Ba$_4$Zr$_3$O$_{10}$ (No. 139)
functional: r²SCAN
density: 6.100 g/cm³
mean distance to the nearest neighbour: 2.264 Å
lattice constant a: 4.206 Å
lattice constant c: 30.26 Å
mean distance from the Zr site to its 6 nearest neighbours: 2.105 Å

RbKNaSb (No. 187)
functional: SevenNet-l3i5 (machine-learned potential)
bulk modulus: 14 GPa

LiZr$_3$O$_6$ (No. 8)
functional: r²SCAN
formation energy: -3.37 eV per atom

Ir$_4$SiGe (No. 31)
functional: PBEsol
lowest optical phonon at the zone centre (negative if imaginary): 85.24 cm⁻¹

SnGe$_2$STe$_2$ (No. 164)
functional: PET-OMat-S (machine-learned potential)
formation energy: -0.15 eV per atom

Bi$_2$Sn$_3$Sb$_6$ (No. 160), under 2 GPa
functional: r²SCAN
lattice constant a: 4.363 Å
lattice constant c: 59.36 Å
density: 7.660 g/cm³
mean distance to the nearest neighbour: 2.996 Å
shortest distance from Bi to its first shell of neighbours: 3.018 Å
longest distance from Bi to its first shell of neighbours: 3.318 Å

RhPd$_3$ (No. 59)
functional: HSEsol
net magnetic moment: 0.73 μB per atom

2H-LiTaS$_2$ (No. 194), uniaxial ε_[1-100] = -1.5%, ε$_⊥$ = 0
functional: PBEsol
hole mass (harmonic mean over directions): 0.624 m_e
energy relative to the unstrained cell: 2.633 meV/atom
uniaxial stress, positive in tension: -3.385 GPa

WNi$_7$ (No. 187), uniaxially strained by -1.5% along [1-100]
functional: EAM (force field)
volume: 11.5 Å³ per atom

BaLiP (No. 194)
functional: PBEsol
formation energy: -0.95 eV per atom

Ta$_2$MoS$_6$, ultrathin sheet
functional: r²SCAN
work function: 6.13 eV

NiS2O7 (P-1)
functional: AM05
net magnetic moment: 0.20 μB per atom

BaLa2CuS5 (I4/mcm)
functional: PET-OMat-S (machine-learned potential)
elastic constant C44: 24.79 GPa
Poisson's ratio (Hill average): 0.302
longitudinal speed of sound in a polycrystal: 4.351 km/s
transverse speed of sound in a polycrystal: 2.318 km/s
elastic Debye temperature: 267.4 K

In$_2$Ga$_2$P$_3$Sb (No. 8), biaxially strained by -1.5% in the (010) plane
functional: PBEsol
volume: 24.3 Å³ per atom

InAl$_6$P$_7$ (No. 160), uniaxially strained by -1% along [11-20]
functional: HSE06
lattice constant a: 3.909 Å
lattice constant c: 67.24 Å
density: 2.781 g/cm³
mean distance to the nearest neighbour: 2.374 Å
shortest distance from Al to its first shell of neighbours: 2.351 Å
longest distance from Al to its first shell of neighbours: 2.385 Å

ScAuIn (No. 189)
functional: PBEsol
elastic constant C33: 122.8 GPa
elastic constant C44: 68.08 GPa
Poisson's ratio (Hill average): 0.280
longitudinal speed of sound in a polycrystal: 4.248 km/s
transverse speed of sound in a polycrystal: 2.350 km/s
elastic Debye temperature: 287.6 K

ScZr$_2$Cu$_3$Al$_3$ (No. 38)
functional: HSE06
density of states within about 0.2 eV of the Fermi level: 0.419 states/eV per atom

LaGaWO$_6$ (No. 149)
functional: PET-OMat-S (machine-learned potential)
bulk modulus: 133 GPa

Ta$_7$Mo (No. 139), biaxially strained by +1% in the (001) plane
functional: PBEsol
volume: 17.5 Å³ per atom

TaSi$_2$C$_3$ (No. 156)
functional: LDA
remark: doubtful: it includes the strain energy of another functional's geometry
formation energy: 0.49 eV per atom

LiNi$_2$ (No. 62), keeping the MgNi$_2$ lattice
functional: HSE12s
net magnetic moment: 0.67 μB per atom

Cu2Rb5KBr4 (C2/m)
functional: DD-PBE0+SOC
computed smallest direct gap: 3.597 eV

Sc$_2$S$_3$ (No. 70), uniaxially strained by -1.6% along [001]
functional: r²SCAN
hole mass (harmonic mean over directions): 0.436 m_e
energy relative to the unstrained cell: 1.970 meV/atom
uniaxial stress, positive in tension: -1.868 GPa

HfS2 (R-3m)
functional: rev-vdW-DF2
computed smallest direct gap: 1.838 eV